Compound & Space group & System & Theory & Remark & Result \\
\hline
Hf2Si & I4/mcm & single-crystalline, (100) top surface, in-plane current with I ⟂ [001], specularity parameter p = 0 at all surfaces & r2SCAN + a Boltzmann size-effect model & not checked against measurements; its bulk resistivity comes from a calculation that missed its lab check & thin-film resistivity at 295 K (5 nm thick) 65.1 μΩ cm; thin-film resistivity at 295 K (10 nm thick) 50.8 μΩ cm; thin-film resistivity at 295 K (20 nm thick) 42.5 μΩ cm \\
Cu3Sn & P6_3/mmc & (10-10) single crystal, transport along [0001], fully diffuse surface scattering (p = 0) & r2SCAN + a Boltzmann size-effect model & not checked against measurements; its bulk resistivity comes from a calculation that missed its lab check & thin-film resistivity at 295 K (5 nm thick) 14.6 μΩ cm; thin-film resistivity at 295 K (10 nm thick) 10.6 μΩ cm; thin-film resistivity at 295 K (20 nm thick) 8.39 μΩ cm \\
fluorite-type PtGa2 & Fm-3m & single-crystalline, (110) top surface, in-plane current with I ⟂ [1-10], specularity parameter p = 0 at all surfaces & r2SCAN + a Boltzmann size-effect model & not checked against measurements; its bulk resistivity comes from a calculation that missed its lab check & thin-film resistivity at 295 K (5 nm thick) 17.6 μΩ cm; thin-film resistivity at 295 K (10 nm thick) 14.4 μΩ cm; thin-film resistivity at 295 K (20 nm thick) 12.6 μΩ cm \\
FeB-type HfSi & - & no grain boundaries, completely diffuse surface scattering, orientation average & PBEsol + a Boltzmann size-effect model & not checked against measurements; its bulk resistivity comes from a calculation that missed its lab check & thin-film resistivity at 295 K (5 nm thick) 44.7 μΩ cm; thin-film resistivity at 295 K (10 nm thick) 31.9 μΩ cm; thin-film resistivity at 295 K (20 nm thick) 24.7 μΩ cm; thin-film resistivity at 295 K (50 nm thick) 20.1 μΩ cm \\
B2 ScAl & Pm-3m & single-crystalline, (111) top surface, in-plane current with I ⟂ [10-1], specularity parameter p = 0 at all surfaces & r2SCAN + a Boltzmann size-effect model & not checked against measurements; its bulk resistivity comes from a calculation that missed its lab check & thin-film resistivity at 295 K (5 nm thick) 31.1 μΩ cm; thin-film resistivity at 295 K (10 nm thick) 23.2 μΩ cm; thin-film resistivity at 295 K (20 nm thick) 18.8 μΩ cm \\
Heusler LuCu2In & - & no grain boundaries, completely diffuse surface scattering, orientation average & r2SCAN + a Boltzmann size-effect model & not checked against measurements; its bulk resistivity comes from a calculation that missed its lab check & thin-film resistivity at 295 K (5 nm thick) 27.8 μΩ cm; thin-film resistivity at 295 K (10 nm thick) 21.0 μΩ cm; thin-film resistivity at 295 K (20 nm thick) 17.3 μΩ cm; thin-film resistivity at 295 K (50 nm thick) 15.2 μΩ cm \\
hexagonal close-packed Os & - & (0001) single crystal, transport along [11-20], fully diffuse surface scattering (p = 0) & r2SCAN + a Boltzmann size-effect model & - & thin-film resistivity at 295 K (5 nm thick) 12.2 μΩ cm; thin-film resistivity at 295 K (10 nm thick) 10.4 μΩ cm; thin-film resistivity at 295 K (20 nm thick) 9.42 μΩ cm \\
D022 Al3Ta & - & D0_22 phase, single-crystalline, specularity parameter p = 0, average over crystal orientations & RPBE + a Boltzmann size-effect model & not checked against measurements; its bulk resistivity comes from a calculation that missed its lab check & thin-film resistivity at 295 K (5 nm thick) 80.9 μΩ cm; thin-film resistivity at 295 K (10 nm thick) 56.3 μΩ cm; thin-film resistivity at 295 K (20 nm thick) 42.2 μΩ cm; thin-film resistivity at 295 K (50 nm thick) 32.7 μΩ cm \\